PBEsol on HSE06 geometries gives N on O's site next to N on O's site in InGaZnO4 in P2/m (Ga and Zn ordered in rows, charge -1, spin 1/2, on the O site with 2 Ga and 2 Zn at a mean 2.03 Å and the O site with 2 Ga and 2 Zn at a mean 2.03 Å, about C1 symmetry, nucleus: In with 6 O at 2.15 to 2.22 Å, 3.23 Å from the atom with the most spin) an e²Qq/h of ¹¹⁵In of 148 MHz and a N↑ − N↓ in the atom's Voronoi cell of -0.001 electrons.
DFT-HSE06 gives a defect pair of a Sn substitutional on In and a N substitutional on O in cubic indium sesquioxide (charge +1, spin 1/2, on the In site with 6 O at a mean 2.18 Å, about C1 symmetry, nucleus: In with 5 O at 2.16 to 2.23 Å and 1 N at 2.17 Å, 2.17 Å from the atom with the most spin) an e²Qq/h of ¹¹⁵In of -148 MHz, an EFG asymmetry (Vxx − Vyy)/Vzz of 0.75, a N↑ − N↓ in the atom's Voronoi cell of -0.006 electrons, a Ns↑ − Ns↓ in the atom's PAW sphere of -0.006 electrons, a p contribution to the site's PAW-sphere spin magnetisation of -0.006 electrons and a d-orbital spin population in the atom's PAW sphere of 0.001 electrons.
DFT-HSE06 gives In on Sn's site next to Nb on Sn's site in rutile SnO2 in P42/mnm (charge +1, spin 1/2, about Cs symmetry, nucleus: In with 6 O at 2.09 to 2.28 Å, part of the defect, 2.28 Å from the atom with the most spin) an e²Qq/h of ¹¹⁵In of 224 MHz, an EFG asymmetry (Vxx − Vyy)/Vzz of 0.60, a N↑ − N↓ in the atom's Voronoi cell of -0.005 electrons, a Ns↑ − Ns↓ in the atom's PAW sphere of -0.002 electrons, a p contribution to the site's PAW-sphere spin magnetisation of -0.004 electrons and a d-orbital spin population in the atom's PAW sphere of -0.001 electrons.